Computed values

Q: What does r²SCAN give for tetragonal BaCoZn2Ga [#123]?
A: The calculated band gap Eg is 0.00 eV.

Task: estimate the r²SCAN+U result for monoclinic CuCoF5 [#15].
Answer: calculated band gap Eg 2.32 eV

Task: estimate the r²SCAN result for tetragonal Ti4WCo3 [#123].
Answer: calculated band gap Eg 0.00 eV

Task: estimate the HSE result for monoclinic K2BaPuO4 [#10].
Answer: calculated band gap Eg 3.10 eV

Q: What does r²SCAN give for ScZrCoZn [F-43m]?
A: The calculated band gap Eg is 0.00 eV.

Task: estimate the GW (G₀W₀@HSE06) result for orthorhombic Hg3SeS2 [#36].
Answer: calculated band gap Eg 0.32 eV

Task: estimate the r²SCAN result for hexagonal Cr4AlGeC2 [#187].
Answer: calculated band gap Eg 0.00 eV

Task: estimate the r²SCAN result for tetragonal PbHg2CdF8 [#119].
Answer: calculated band gap Eg 2.44 eV